Calculated properties

Task: estimate the r2SCAN meta-GGA result for Al4PtRhY2 (Amm2, no. 38).
Answer: reflectance at 450 nm 48 %, reflectance at 550 nm 54 %, reflectance at 633 nm 57 % and reflectance at 650 nm 58 %